Simulation summary

rhombohedral PdAgC2 (R-3m) by MACE-MPA-0 (machine-learned potential) (remark: doubtful: it relaxed to a cell whose proportions differ from the given one's by over 8%) → elastic constant C44 20.43 GPa, Poisson's ratio (Hill average) 0.408, longitudinal speed of sound in a polycrystal 4.068 km/s, transverse speed of sound in a polycrystal 1.605 km/s, elastic Debye temperature 226.4 K
hexagonal Ta3N2S (P63/mmc) by MACE-MPA-0 (machine-learned potential) → elastic constant C44 130.7 GPa, Poisson's ratio (Hill average) 0.378, longitudinal speed of sound in a polycrystal 5.589 km/s, transverse speed of sound in a polycrystal 2.479 km/s, elastic Debye temperature 362.2 K